low-cristobalite SiO₂(101) (single-silanol coverage: 4.9 nm⁻²), band of the Si-O stretch of O bonded to Ru and Si (mixed with the Si-O stretch of OH bonded to Si; one mode per cell) at the reacting site after the step O-Ru(C5H5)* + HCOOH → O-Ru(O2CH)* + CpH (earlier: RuCp2 binds at O-H and loses Cp as CpH), computational cell 1.6 nm² in area by r²SCAN+rVV10 (remark: such values missed their lab check in r2SCAN+rVV10; the product may have lower forms) → ω_harm 955 cm⁻¹, harmonic frequency ω of the deuterated analog (D for H) 950 cm⁻¹